First-principles data

Within PBE+D3(BJ), Ge2P2Te (space group P-3m1) is found to have an average DOS within approximately ±0.2 eV of the Fermi level of 0.422 states/eV per atom, a VRH shear modulus G of 12.76 GPa, a Hill-averaged Young's modulus of 35.20 GPa, a single-crystal elastic constant C11 of 95.90 GPa, a single-crystal elastic constant C12 of 54.45 GPa and a single-crystal elastic constant C13 of 14.10 GPa.

Within DFT-LDA, triclinic Cd$_4$Zn$_2$Te$_5$S (space group No. 1) is found to have a formation enthalpy of -0.33 eV per atom.

Within SevenNet-0 (machine-learned potential), a neutral vacant Sc site (6-fold site) in trigonal Sc$_3$C$_2$F (space group No. 164) (24-atom simulation cell, with respect to the elemental phases) is found to have a formation energy of 6.51 eV.

orthorhombic InGaAlSb$_3$ (space group No. 44) was studied in PET-MAD-S 1.6+D3(BJ) (machine-learned potential), where its formation enthalpy equals -0.20 eV per atom.

The (100) surface of titanium(IV) oxide-II (film thickness 6.9 Å) was studied in PET-OMat-S+D3(BJ) (machine-learned potential), where its γ$_{surf}$ equals 1.53 J m-2. Experiment gives TiO2 (rutile, P42/mnm) a mean surface energy of 2.2 J/m² (surface enthalpy).

Zn2SeTe (space group P3m1) was studied in DFT-LDA, where its calculated energy band gap equals 0.40 eV. Experiment gives ZnSe0.5Te0.5 (alloy, F-43m) a band gap of 2.3 eV.

The (100) surface of orthorhombic Mg$_6$SiSnGe (space group No. 44) (film thickness 6.9 Å) was studied in PET-MAD-S 1.6 (machine-learned potential), where its γ$_{surf}$ equals 0.87 J m-2.

Within DFT (PBE), an ultrathin sheet of WMoSe$_3$Te (remark: doubtful) is found to have an E$_{vac}$ − E$_{CBM}$ of 3.89 eV.